Dy3Ni3Ga8 in Immm, (100) surface plane, ISPIN = 1 by r²SCAN -> surface energy σ 1.4 J/m²
Sc4AsTe3 in Cmmm, (201) surface plane by r²SCAN -> surface energy σ 0.4 J/m²
Fe2Rh5Ge in Pbam, (041) surface plane by r²SCAN -> surface energy σ 2.0 J/m²
NdRh2P2 in P4/nmm, (112) surface plane by r²SCAN -> surface energy σ 1.1 J/m²
Co2Si in Pnma, (210) surface plane by r²SCAN -> surface energy σ 2.1 J/m²
LiY18Cu5Si6S42 in R3, (0001) surface by r²SCAN (remark: may be polar) -> surface energy σ 0.9 J/m²
ThCu2Ge2 in C2/m, (201) surface plane by r²SCAN -> surface energy σ 1.1 J/m²
AlTeI in P2_1/c, (100) surface plane by r²SCAN+rVV10 -> surface energy σ 0.1 J/m²